* gaseous MoHF5, name: pentafluorohydridomolybdenum: CCSD(T)//ωB97X-D3(BJ) (remark: not checked against measurements) vertical ionization potential 12.91 eV, IP_ad (cation rearranges during geometry optimization) 7.97 eV, vertical electron affinity (VEA) 3.01 eV, electron affinity (adiabatic) 3.78 eV